DFT results

- [ZrF(OH)$_{3}$(H$_{2}$O)$_{2}$](aq), octahedral, S = 0: B3LYP-D4/C-PCM with 12 explicit outer waters average Zr–F bond length 2.027 angstrom, mean bond length ⟨Zr–OH⟩ 2.032 angstrom, mean Zr–O(water) bond distance 2.319 angstrom, number of hydrogen bonds accepted from the solute by outer-shell water molecules 6, n$_{HB}$ accepted from outer-shell waters 6
- [ZrF$_{5}$(H$_{2}$O)]⁻ dissolved in water, octahedral, S = 0: B3LYP-D4/C-PCM with 12 explicit outer waters average Zr–F bond length 2.020 angstrom, mean Zr–O(water) bond distance 2.199 angstrom, number of hydrogen bonds accepted from the solute by outer-shell water molecules 2, n$_{HB}$ accepted from outer-shell waters 5
- [ZrF$_{2}$(OH)$_{2}$(H$_{2}$O)$_{2}$](aq), octahedral, S = 0: B3LYP-D4/C-PCM with 12 explicit outer waters average Zr–F bond length 2.016 angstrom, mean bond length ⟨Zr–OH⟩ 2.016 angstrom, mean Zr–O(water) bond distance 2.288 angstrom, number of hydrogen bonds accepted from the solute by outer-shell water molecules 6, n$_{HB}$ accepted from outer-shell waters 3